When rhombohedral Ag4GeP10 (space group R3m) (evaluated at temperature T = 300 K) is calculated with r2SCAN meta-GGA, the 50% quantile of the κ_L-weighted phonon frequency distribution is 34 cm^-1 and the 90% quantile of the κ_L-weighted phonon frequency distribution is 127 cm^-1.
We ran r²SCAN+rVV10 on tetragonal In2TeS4 (space group I4/m) (evaluated at temperature T = 600 K) and found that its 50% quantile of the κ_L-weighted phonon frequency distribution is 36 cm^-1 and its 90% quantile of the κ_L-weighted phonon frequency distribution is 93 cm^-1.
When triclinic NiV3O8 (space group P1) (evaluated at temperature T = 300 K) is calculated with r²SCAN+U, the 50% quantile of the κ_L-weighted phonon frequency distribution is 67 cm^-1 and the 90% quantile of the κ_L-weighted phonon frequency distribution is 194 cm^-1.
We ran r2SCAN meta-GGA on CdZnS2 (space group P-4m2) (at 600 K) and found that its 50% quantile of the κ_L-weighted phonon frequency distribution is 41 cm^-1 and its 90% quantile of the κ_L-weighted phonon frequency distribution is 86 cm^-1.
We ran r2SCAN meta-GGA on tetragonal Mg30CdZnO32 (space group P4/mmm) (evaluated at temperature T = 300 K) and found that its 50% quantile of the κ_L-weighted phonon frequency distribution is 67 cm^-1 and its 90% quantile of the κ_L-weighted phonon frequency distribution is 286 cm^-1.
We ran r²SCAN+U on SrMo2O2(P2O7)2 (space group P21/c) (at 300 K) and found that its 50% quantile of the κ_L-weighted phonon frequency distribution is 58 cm^-1 and its 90% quantile of the κ_L-weighted phonon frequency distribution is 196 cm^-1.
We ran r2SCAN meta-GGA on CaMg5P4 (space group P-3m1) (at 300 K) and found that its 50% quantile of the κ_L-weighted phonon frequency distribution is 90 cm^-1 and its 90% quantile of the κ_L-weighted phonon frequency distribution is 218 cm^-1.
We ran r²SCAN+rVV10 on CsHoZnTe3 (space group Cmcm) (at 300 K) and found that its 50% quantile of the κ_L-weighted phonon frequency distribution is 32 cm^-1 and its 90% quantile of the κ_L-weighted phonon frequency distribution is 80 cm^-1.
When hexagonal Sr7H12Cl2 (space group P-6) (evaluated at temperature T = 300 K) is calculated with r2SCAN meta-GGA, the 50% quantile of the κ_L-weighted phonon frequency distribution is 69 cm^-1 and the 90% quantile of the κ_L-weighted phonon frequency distribution is 121 cm^-1.
When monoclinic Mg5VO6 (space group C2/m) (evaluated at temperature T = 300 K) is calculated with r²SCAN+U, the 50% quantile of the κ_L-weighted phonon frequency distribution is 141 cm^-1 and the 90% quantile of the κ_L-weighted phonon frequency distribution is 322 cm^-1.
When hexagonal AgCuSc2O4 (space group P-6m2) (evaluated at temperature T = 600 K) is calculated with r2SCAN meta-GGA, the 50% quantile of the κ_L-weighted phonon frequency distribution is 104 cm^-1 and the 90% quantile of the κ_L-weighted phonon frequency distribution is 300 cm^-1.
When rhombohedral ordered SrTe0.5Se0.5 (space group R-3m) (evaluated at temperature T = 300 K) is calculated with r²SCAN+rVV10, the 50% quantile of the κ_L-weighted phonon frequency distribution is 63 cm^-1 and the 90% quantile of the κ_L-weighted phonon frequency distribution is 114 cm^-1.
When orthorhombic Li3Sr2TaN4 (space group Pnnm) (evaluated at temperature T = 300 K) is calculated with r2SCAN meta-GGA, the 50% quantile of the κ_L-weighted phonon frequency distribution is 44 cm^-1 and the 90% quantile of the κ_L-weighted phonon frequency distribution is 124 cm^-1.
When tetragonal Ca2ZnBiN (space group P4/mmm) (evaluated at temperature T = 300 K) is calculated with r2SCAN meta-GGA, the 50% quantile of the κ_L-weighted phonon frequency distribution is 59 cm^-1 and the 90% quantile of the κ_L-weighted phonon frequency distribution is 192 cm^-1.
When half-Heusler DyPtSb (evaluated at temperature T = 300 K) is calculated with r2SCAN meta-GGA, the 50% quantile of the κ_L-weighted phonon frequency distribution is 53 cm^-1 and the 90% quantile of the κ_L-weighted phonon frequency distribution is 132 cm^-1.
We ran r2SCAN meta-GGA on monoclinic CoCr2Se3S (space group Cm) (evaluated at temperature T = 600 K) and found that its 50% quantile of the κ_L-weighted phonon frequency distribution is 59 cm^-1 and its 90% quantile of the κ_L-weighted phonon frequency distribution is 130 cm^-1.
When hexagonal MgIn2P2 (space group P6_3/mmc) (evaluated at temperature T = 300 K) is calculated with r2SCAN meta-GGA, the 50% quantile of the κ_L-weighted phonon frequency distribution is 48 cm^-1 and the 90% quantile of the κ_L-weighted phonon frequency distribution is 136 cm^-1.
We ran r2SCAN meta-GGA on monoclinic LaAs2P (space group Pm) (evaluated at temperature T = 600 K) and found that its 50% quantile of the κ_L-weighted phonon frequency distribution is 58 cm^-1 and its 90% quantile of the κ_L-weighted phonon frequency distribution is 117 cm^-1.
When tetragonal Ba5Sm8Mn4O21 (space group I4/m) (evaluated at temperature T = 600 K) is calculated with r²SCAN+U, the 50% quantile of the κ_L-weighted phonon frequency distribution is 41 cm^-1 and the 90% quantile of the κ_L-weighted phonon frequency distribution is 241 cm^-1.
When tetragonal Ti2Ni2SnSb (space group I-42d) (evaluated at temperature T = 300 K) is calculated with r2SCAN meta-GGA, the 50% quantile of the κ_L-weighted phonon frequency distribution is 71 cm^-1 and the 90% quantile of the κ_L-weighted phonon frequency distribution is 131 cm^-1.
We ran r2SCAN meta-GGA on monoclinic Gd2GeO5 (space group C2/c) (evaluated at temperature T = 300 K) and found that its 50% quantile of the κ_L-weighted phonon frequency distribution is 42 cm^-1 and its 90% quantile of the κ_L-weighted phonon frequency distribution is 140 cm^-1.
When quartz-type BPO4 (space group P3121) (at 300 K) is calculated with r2SCAN meta-GGA, the 50% quantile of the κ_L-weighted phonon frequency distribution is 112 cm^-1 and the 90% quantile of the κ_L-weighted phonon frequency distribution is 302 cm^-1.
When orthorhombic praseodymium orthochromite (evaluated at temperature T = 600 K) is calculated with r²SCAN+U, the 50% quantile of the κ_L-weighted phonon frequency distribution is 59 cm^-1 and the 90% quantile of the κ_L-weighted phonon frequency distribution is 272 cm^-1.
When BaIn2O4 (space group P21/m) (at 600 K) is calculated with r2SCAN meta-GGA, the 50% quantile of the κ_L-weighted phonon frequency distribution is 56 cm^-1 and the 90% quantile of the κ_L-weighted phonon frequency distribution is 197 cm^-1.